Crystal & System & Theory & Remark & Result \\
\hline
Ruddlesden-Popper Sr2TiO4 with 1 Sn for Ti in 4 formula units & stress-free, space group P4/m, the ideal Ruddlesden-Popper cell's axes a ≤ b, single domain at 0 K and fixed strain & PBEsol & the same calculation in r2SCAN+rVV10 missed its lab check & b-axis relative permittivity between −1 and +1 MV/cm 79.0; induced dielectric polarization P_ind (E ∥ b, 1 MV/cm) 6.90 μC/cm²; energy stored per unit volume in a 1 MV/cm field parallel to b 2.97 J/cm³ \\
LaScO₃ (perovskite) & pseudomorphic (001) layer, in-plane strain εxx = εyy = -3%, P21/m, pseudocubic axes b ≥ a, one domain, constant-strain conditions at 0 K & r²SCAN+rVV10 with PBEsol's Born charges and ε∞ & not checked against measurements & out-of-plane dielectric constant between fields of ±1 MV/cm 34.0; through-thickness polarization induced by a 1 MV/cm field 2.92 μC/cm²; volumetric energy storage density (ESD) at 1 MV/cm applied across the film thickness 1.46 J/cm³ \\
rock-salt MgO with 8 Sr for Mg in 16 formula units & one quasi-random cell, stress-free, space group P1, pseudocubic axes a ≤ b ≤ c, single domain at 0 K and fixed strain & LDA & not checked against measurements; r2SCAN+rVV10 misses the rise in permittivity seen in real (Be,Mg)O films & b-axis relative permittivity between −1 and +1 MV/cm 14.7; induced polarization ΔPb at 1 MV/cm (E ∥ b, polarity with the weaker response) 1.21 μC/cm²; charged energy density for a b-axis field of 1 MV/cm with the dielectrically stiffer polarity 0.60 J/cm³; induced polarisation along the b axis at 1 MV/cm (softer polarity) 1.23 μC/cm²; energy stored per unit volume in a 1 MV/cm field along the softer of the ±b directions 0.62 J/cm³ \\
anatase-based superlattice with TiO₂ and ZrO₂ layers parallel to the (100) plane & 2 and 1 cation planes in turn, stress-free, space group C2/m, the ideal anatase cell's axes, single domain at 0 K and fixed strain & LDA & the same calculation in r2SCAN+rVV10 missed its lab check & dielectric constant κ normal to the layers, averaged over the field range ±1 MV/cm 43.6; induced polarization perpendicular to the layers at E = 1 MV/cm 3.78 μC/cm²; dielectric energy density under a field of 1 MV/cm applied normal to the layers 1.88 J/cm³ \\
Sc-doped rutile TiO₂ with 2 Sc replacing Ti and 1 O vacancy per 8 formula units & (101) layer lattice-matched by strain to MoO₂, lowest in energy of the arrangements tried, space group P1, parent rutile cell axes, single domain under constant strain at 0 K & PBEsol & the same calculation in r2SCAN+rVV10 missed its lab check; undoped rutile TiO2 comes out much too soft & out-of-plane dielectric constant between fields of ±1 MV/cm 39.4; P_ind normal to the film (E = 1 MV/cm, stiffer sense) 3.37 μC/cm²; stored energy density at an out-of-plane field of 1 MV/cm in the stiffer direction 1.67 J/cm³ \\
CaHfO₃ (perovskite) & Pnma (No. 62), zero-stress lattice, pseudocubic setting a ≤ b ≤ c, mechanically clamped single domain at 0 K & LDA & not checked against measurements & ΔD/(ε0 ΔE) along a between E = ±1 MV/cm 38.3; dielectric polarisation induced along a by a 1 MV cm⁻¹ field 3.31 μC/cm²; energy-storage density W at E = 1 MV/cm (E ∥ a) 1.65 J/cm³ \\
perovskite (SrTiO₃)_8 cell with Gd occupying 2 of the Sr positions and 1 more left vacant & lowest arrangement found, stress-free, space group Pmm2, pseudocubic axes a ≤ b ≤ c, single domain at 0 K and fixed strain & PBEsol & the same calculation in r2SCAN+rVV10 missed its lab check; the cell is polar, so this may be a frozen ferroelectric's response; omits the quantum motion that keeps real SrTiO3 non-polar & b-axis relative permittivity between −1 and +1 MV/cm 85.4; induced dielectric polarization P_ind (E ∥ b, 1 MV/cm) 7.47 μC/cm²; energy stored per unit volume in a 1 MV/cm field parallel to b 3.59 J/cm³ \\
a (001) superlattice of anatase TiO2 and GeO2 & 2 and 2 cation planes in turn, stress-free, space group P21/m, the ideal anatase cell's axes a ≤ b, single domain at 0 K and fixed strain & r²SCAN+rVV10 with PBEsol's Born charges and ε∞ & this method missed its lab check & dielectric constant κ normal to the layers, averaged over the field range ±1 MV/cm 12.8; induced polarization perpendicular to the layers at E = 1 MV/cm 1.05 μC/cm²; dielectric energy density under a field of 1 MV/cm applied normal to the layers 0.53 J/cm³ \\
SrSnO₃ (perovskite) & single-domain (001) film, +2% biaxial epitaxial strain, Pnma, apc ≤ bpc, at 0 K and constant strain & LDA & not checked against measurements & out-of-plane dielectric constant between fields of ±1 MV/cm 15.9; through-thickness polarization induced by a 1 MV/cm field 1.32 μC/cm²; volumetric energy storage density (ESD) at 1 MV/cm applied across the film thickness 0.65 J/cm³ \\
LaLuO₃ (perovskite) & single-domain (001) film, 0% biaxial epitaxial strain, Pnma, apc ≤ bpc, at 0 K and constant strain & PBEsol & not checked against measurements & out-of-plane dielectric constant between fields of ±1 MV/cm 28.6; through-thickness polarization induced by a 1 MV/cm field 2.44 μC/cm²; volumetric energy storage density (ESD) at 1 MV/cm applied across the film thickness 1.22 J/cm³ \\
Pb-doped rutile TiO₂ with 1 Pb replacing Ti and 1 O vacancy per 16 formula units & clamped single-domain crystal at 0 K, lowest-energy atomic arrangement found, optimized at zero stress, space group Cm, referred to ideal rutile axes a ≤ b & PBEsol & the same calculation in r2SCAN+rVV10 missed its lab check; the rutile cell is partly reconstructed; the rutile cell can't hold a distortion that may lower it; the cell is polar, so this may be a frozen ferroelectric's response; undoped rutile TiO2 comes out much too soft & dielectric constant along c between fields of ±1 MV/cm 239; induced polarization at 1 MV/cm in the stiffer direction along the c axis 15.30 μC/cm²; dielectric energy density at 1 MV/cm along the stiffer of the ±c directions 7.10 J/cm³; dielectric polarization induced by a c-axis bias of 1 MV/cm of the softer polarity 26.88 μC/cm²; energy storage density at 1 MV/cm in the softer direction along the c axis 12.76 J/cm³ \\
perovskite SrTiO₃ with 2 substitutional Sc_Ti and 1 V_O in 8 formula units & stress-free P1 cell, most stable ordering found, pseudocubic frame with a ≤ b ≤ c, single-domain state at 0 K, strain held fixed & PBEsol & the same calculation in r2SCAN+rVV10 missed its lab check; seems to include a switch that may be irreversible; the cell is polar, so this may be a frozen ferroelectric's response; omits the quantum motion that keeps real SrTiO3 non-polar & b-axis relative permittivity between −1 and +1 MV/cm 160; induced polarization ΔPb at 1 MV/cm (E ∥ b, polarity with the weaker response) 7.34 μC/cm²; charged energy density for a b-axis field of 1 MV/cm with the dielectrically stiffer polarity 3.12 J/cm³; induced polarisation along the b axis at 1 MV/cm (softer polarity) 20.76 μC/cm²; energy stored per unit volume in a 1 MV/cm field along the softer of the ±b directions 3.10 J/cm³ \\
anatase TiO₂ supercell of 8 formula units with 1 Ti replaced by Y and 1 Li added interstitially & most stable ordering identified (P1), optimized at zero stress, undistorted anatase axes labeled so that a ≤ b, single-domain state at 0 K and fixed strain & r²SCAN+rVV10 with PBEsol's Born charges and ε∞ & this method missed its lab check; functionals give different space groups; seems to include a switch that may be irreversible; the cell is polar, so this may be a frozen ferroelectric's response & b-axis relative permittivity between −1 and +1 MV/cm 107; induced polarization ΔPb at 1 MV/cm (E ∥ b, polarity with the weaker response) 6.10 μC/cm²; charged energy density for a b-axis field of 1 MV/cm with the dielectrically stiffer polarity 2.99 J/cm³; induced polarisation along the b axis at 1 MV/cm (softer polarity) 12.64 μC/cm²; energy stored per unit volume in a 1 MV/cm field along the softer of the ±b directions 3.17 J/cm³ \\
Ruddlesden-Popper Sr3Zr2O7 & (001) film at -2% biaxial strain, space group Cmc21, the ideal Ruddlesden-Popper cell's axes a ≤ b, single domain at 0 K and fixed strain & LDA & not checked against measurements & out-of-plane dielectric constant between fields of ±1 MV/cm 19.2; through-thickness polarization induced by a 1 MV/cm field 1.62 μC/cm²; volumetric energy storage density (ESD) at 1 MV/cm applied across the film thickness 0.81 J/cm³ \\
NdScO₃ (perovskite) & Pnma (No. 62), zero-stress lattice, pseudocubic setting a ≤ b ≤ c, mechanically clamped single domain at 0 K & PBEsol & not checked against measurements & ΔD/(ε0 ΔE) along a between E = ±1 MV/cm 25.3; dielectric polarisation induced along a by a 1 MV cm⁻¹ field 2.15 μC/cm²; energy-storage density W at E = 1 MV/cm (E ∥ a) 1.08 J/cm³ \\
rutile TiO2 with 1 Mg for Ti and 1 O vacancy in 8 formula units & lowest arrangement found, (110) film at -2% biaxial strain, space group Cm, the ideal rutile cell's axes a ≤ b, single domain at 0 K and fixed strain & r²SCAN+rVV10 with PBEsol's Born charges and ε∞ & this method missed its lab check; for one orientation of the dopants; the cell is polar, so this may be a frozen ferroelectric's response; undoped rutile TiO2 comes out much too soft & out-of-plane dielectric constant between fields of ±1 MV/cm 66.3; P_ind normal to the film (E = 1 MV/cm, stiffer sense) 5.47 μC/cm²; stored energy density at an out-of-plane field of 1 MV/cm in the stiffer direction 2.66 J/cm³ \\
Y-doped rutile TiO₂ with 2 Y replacing Ti and 1 O vacancy per 24 formula units & configuration: lowest energy found, geometry: stress-free, space group: P1, axes: ideal rutile with a ≤ b, single domain, 0 K, fixed strain & LDA & the same calculation in r2SCAN+rVV10 missed its lab check; the rutile cell can't hold a distortion that may lower it; the cell is polar, so this may be a frozen ferroelectric's response; undoped rutile TiO2 comes out much too soft & dielectric constant along c between fields of ±1 MV/cm 209; induced polarization at 1 MV/cm in the stiffer direction along the c axis 16.53 μC/cm²; dielectric energy density at 1 MV/cm along the stiffer of the ±c directions 7.39 J/cm³; dielectric polarization induced by a c-axis bias of 1 MV/cm of the softer polarity 20.27 μC/cm²; energy storage density at 1 MV/cm in the softer direction along the c axis 8.10 J/cm³ \\
rutile TiO2 with 1 La for Ti and 1 Ta for Ti in 8 formula units & lowest arrangement found, stress-free, space group P1, the ideal rutile cell's axes a ≤ b, single domain at 0 K and fixed strain & PBEsol & the same calculation in r2SCAN+rVV10 missed its lab check; the rutile cell is partly reconstructed; the cell is polar, so this may be a frozen ferroelectric's response; undoped rutile TiO2 comes out much too soft & dielectric constant along c between fields of ±1 MV/cm 43.6; induced polarization at 1 MV/cm in the stiffer direction along the c axis 3.65 μC/cm²; dielectric energy density at 1 MV/cm along the stiffer of the ±c directions 1.80 J/cm³; dielectric polarization induced by a c-axis bias of 1 MV/cm of the softer polarity 3.89 μC/cm²; energy storage density at 1 MV/cm in the softer direction along the c axis 1.95 J/cm³ \\
rutile TiO2 with 3 Zr for Ti in 8 formula units & one quasi-random cell, stress-free, space group Cm, the ideal rutile cell's axes a ≤ b, single domain at 0 K and fixed strain & LDA & the same calculation in r2SCAN+rVV10 missed its lab check; the cell is polar, so this may be a frozen ferroelectric's response; undoped rutile TiO2 comes out much too soft & dielectric constant along c between fields of ±1 MV/cm 88.9; change in c-axis polarization from 0 to 1 MV/cm 7.78 μC/cm²; energy stored per unit volume in a 1 MV/cm field parallel to c 3.87 J/cm³ \\
anatase TiO2 & (112) film at -1% biaxial strain, space group C2/c, the ideal anatase cell's axes a ≤ b, single domain at 0 K and fixed strain & LDA & the same calculation in r2SCAN+rVV10 missed its lab check & out-of-plane dielectric constant between fields of ±1 MV/cm 49.0; through-thickness polarization induced by a 1 MV/cm field 4.25 μC/cm²; volumetric energy storage density (ESD) at 1 MV/cm applied across the film thickness 2.12 J/cm³ \\
rutile TiO2 with 1 Al for Ti and 1 interstitial H in 8 formula units & lowest arrangement found, (110) film clamped to the lattice of IrO2, space group P1, the ideal rutile cell's axes a ≤ b, single domain at 0 K and fixed strain & PBEsol & the same calculation in r2SCAN+rVV10 missed its lab check; the cell is polar, so this may be a frozen ferroelectric's response; undoped rutile TiO2 comes out much too soft & out-of-plane dielectric constant between fields of ±1 MV/cm 80.8; P_ind normal to the film (E = 1 MV/cm, stiffer sense) 6.55 μC/cm²; stored energy density at an out-of-plane field of 1 MV/cm in the stiffer direction 3.22 J/cm³ \\
rutile TiO₂ with 2 Ti replaced by La and 2 interstitial lithium in a supercell of 8 formula units & lowest arrangement found, stress-free, space group Ima2, the ideal rutile cell's axes a ≤ b, single domain at 0 K and fixed strain & r²SCAN+rVV10 with PBEsol's Born charges and ε∞ & this method missed its lab check; the cell is polar, so this may be a frozen ferroelectric's response; undoped rutile TiO2 comes out much too soft & b-axis relative permittivity between −1 and +1 MV/cm 34.7; induced dielectric polarization P_ind (E ∥ b, 1 MV/cm) 2.99 μC/cm²; energy stored per unit volume in a 1 MV/cm field parallel to b 1.49 J/cm³ \\
perovskite CaTiO₃ supercell of 8 formula units with 1 Ti replaced by Ga and 1 H added interstitially & stress-free P1 cell, most stable ordering found, pseudocubic frame with a ≤ b ≤ c, single-domain state at 0 K, strain held fixed & PBEsol & the same calculation in r2SCAN+rVV10 missed its lab check; the cell is polar, so this may be a frozen ferroelectric's response; r2SCAN+rVV10 overestimates undoped CaTiO3's permittivity & dielectric constant along c between fields of ±1 MV/cm 168; induced polarization at 1 MV/cm in the stiffer direction along the c axis 9.67 μC/cm²; dielectric energy density at 1 MV/cm along the stiffer of the ±c directions 3.84 J/cm³; dielectric polarization induced by a c-axis bias of 1 MV/cm of the softer polarity 19.89 μC/cm²; energy storage density at 1 MV/cm in the softer direction along the c axis 7.31 J/cm³ \\
B/F co-substituted anatase TiO₂ with 1 B on the Ti sublattice and 1 F on the O sublattice per 8 f.u. & most stable ordering identified (P1), optimized at zero stress, undistorted anatase axes labeled so that a ≤ b, single-domain state at 0 K and fixed strain & PBEsol & the same calculation in r2SCAN+rVV10 missed its lab check; the cell is polar, so this may be a frozen ferroelectric's response & ΔD/(ε0 ΔE) along a between E = ±1 MV/cm 51.2; induced polarization along the a axis at 1 MV/cm for the stiffer field polarity 4.36 μC/cm²; energy storage density (ESD) at 1 MV/cm in the stiffer of the ±a directions 2.15 J/cm³; a-axis polarisation induced by a field of 1 MV/cm in the more polarisable sense 4.53 μC/cm²; stored energy density at 1 MV/cm along a (softer field polarity) 2.26 J/cm³ \\
a (001) superlattice of perovskite SrTiO3 and LaAlO3 & 2 and 2 cation planes in turn, stress-free, space group P4bm, pseudocubic axes a ≤ b, single domain at 0 K and fixed strain & LDA & the same calculation in r2SCAN+rVV10 missed its lab check; omits the quantum motion that keeps real SrTiO3 non-polar & dielectric constant κ normal to the layers, averaged over the field range ±1 MV/cm 30.2; polarization induced by 1 MV/cm (normal to the layers, in the stiffer sense) 2.57 μC/cm²; energy density stored at 1 MV/cm (normal to the layers, in the stiffer sense) 1.28 J/cm³; polarization induced by 1 MV/cm (normal to the layers, in the softer sense) 2.60 μC/cm²; energy density stored at 1 MV/cm (normal to the layers, in the softer sense) 1.30 J/cm³ \\
perovskite SrTiO₃:La,Al (1 La_Sr + 1 Al_Ti per 4 f.u.) & lowest-energy site configuration examined, film of (110) orientation biaxially strained to 0%, P1 space group, pseudocubic axes with b ≥ a, single domain at 0 K with the lattice held fixed & PBEsol & the same calculation in r2SCAN+rVV10 missed its lab check; for one orientation of the dopants; seems to include a switch that may be irreversible; the cell is polar, so this may be a frozen ferroelectric's response; omits the quantum motion that keeps real SrTiO3 non-polar & out-of-plane dielectric constant between fields of ±1 MV/cm 144; P_ind normal to the film (E = 1 MV/cm, stiffer sense) 7.45 μC/cm²; stored energy density at an out-of-plane field of 1 MV/cm in the stiffer direction 3.37 J/cm³ \\
perovskite SrHfO3 & (111) film at -2% biaxial strain, space group P21/c, pseudocubic axes a ≤ b ≤ c, single domain at 0 K and fixed strain & r²SCAN+rVV10 with PBEsol's Born charges and ε∞ & not checked against measurements & out-of-plane dielectric constant between fields of ±1 MV/cm 27.7; through-thickness polarization induced by a 1 MV/cm field 2.36 μC/cm²; volumetric energy storage density (ESD) at 1 MV/cm applied across the film thickness 1.19 J/cm³ \\
rock-salt MgO with 2 Be for Mg in 16 formula units & one quasi-random cell, (111) film at +1% biaxial strain, space group P1, pseudocubic axes a ≤ b ≤ c, single domain at 0 K and fixed strain & PBEsol & not checked against measurements; r2SCAN+rVV10 misses the rise in permittivity seen in real (Be,Mg)O films & out-of-plane dielectric constant between fields of ±1 MV/cm 10.4; through-thickness polarization induced by a 1 MV/cm field 0.83 μC/cm²; volumetric energy storage density (ESD) at 1 MV/cm applied across the film thickness 0.42 J/cm³ \\
anatase cell of 16 TiO₂ units with 1 of its titanium atoms replaced by germanium & stress-free, space group P-4m2, the ideal anatase cell's axes a ≤ b, single domain at 0 K and fixed strain & PBEsol & the same calculation in r2SCAN+rVV10 missed its lab check & b-axis relative permittivity between −1 and +1 MV/cm 53.0; induced dielectric polarization P_ind (E ∥ b, 1 MV/cm) 4.61 μC/cm²; energy stored per unit volume in a 1 MV/cm field parallel to b 2.29 J/cm³ \\
Ruddlesden-Popper phase Ba₃Zr₂O₇ & (001) film at -2% biaxial strain, space group Ccce, the ideal Ruddlesden-Popper cell's axes a ≤ b, single domain at 0 K and fixed strain & r²SCAN+rVV10 with PBEsol's Born charges and ε∞ & not checked against measurements & out-of-plane dielectric constant between fields of ±1 MV/cm 26.3; through-thickness polarization induced by a 1 MV/cm field 2.24 μC/cm²; volumetric energy storage density (ESD) at 1 MV/cm applied across the film thickness 1.12 J/cm³ \\
K/Ta co-substituted Sr₂TiO₄ (Ruddlesden-Popper phase, 2 K replacing Sr and 2 Ta replacing Ti in 4 f.u.) & lowest arrangement found, stress-free, space group P4mm, the ideal Ruddlesden-Popper cell's axes a ≤ b, single domain at 0 K and fixed strain & LDA & the same calculation in r2SCAN+rVV10 missed its lab check; functionals disagree on whether it's polar; the cell is polar, so this may be a frozen ferroelectric's response; its symmetry isn't settled & b-axis relative permittivity between −1 and +1 MV/cm 104; induced dielectric polarization P_ind (E ∥ b, 1 MV/cm) 9.14 μC/cm²; energy stored per unit volume in a 1 MV/cm field parallel to b 3.30 J/cm³ \\
perovskite CdTiO3 & stress-free, space group Pna21, pseudocubic axes a ≤ b ≤ c, single domain at 0 K and fixed strain & LDA & the same calculation in r2SCAN+rVV10 missed its lab check; seems to include a switch that may be irreversible; the cell is polar, so this may be a frozen ferroelectric's response & b-axis relative permittivity between −1 and +1 MV/cm 222; induced dielectric polarization P_ind (E ∥ b, 1 MV/cm) 19.54 μC/cm²; energy stored per unit volume in a 1 MV/cm field parallel to b 7.70 J/cm³ \\